DFT results

Cu (space group Fm-3m), P trapped at a vacancy, P next to 12 Cu, including the vacancy's formation, P taken from P2 gas by RPBE on rescaled r2SCAN geometries (remark: not checked against measurements) -> E_sol (no ZPE) -0.41 eV, E_sol incl. r2SCAN ZPE -0.40 eV
gas-phase electron-impact dissociative ionization e + TeCl(NH2) → TeCl⁺ + NH2 + 2e by CCSD(T)//ωB97X-D3(BJ) (remark: not checked against measurements) -> thermodynamic threshold energy at 0 K 11.20 eV
SiI2N(CH3)2* → N(CH3)2* + SiI2* on Si-terminated Mo3Si(110) by r2SCAN+rVV10//rev-vdW-DF2 (remark: not checked against measurements) -> ΔE of reaction with adsorbates at infinite separation 0.32 eV
4H-SiC (P63mc) with In on 6.25% of the C sites (3.0×10²¹ cm⁻³), periodic array of neutral dopants, site beside 4 Si (hexagonal), at the undoped r2SCAN lattice, site symmetry 3m, no spin-orbit coupling by HSE06 on r2SCAN geometries (remark: not checked against measurements; another form is close in energy, and other methods may prefer it; the conduction band edge is ill-defined) -> energy shift upon doping of the lowest majority-spin level of the split conduction band minimum -3.192 eV, spectral weight of the lowest-energy component of the split conduction band edge Ec for majority-spin electrons 10 %, ΔE on doping (2nd-lowest sublevel of the split CB edge, majority spin) 0.010 eV, spectral weight of the second-lowest level into which the conduction band edge splits (majority spin) 14 %, shift on doping of the third-lowest level into which the conduction band edge splits (majority spin) 0.157 eV, spectral weight of the third-lowest level into which the conduction band edge splits (majority spin) 41 %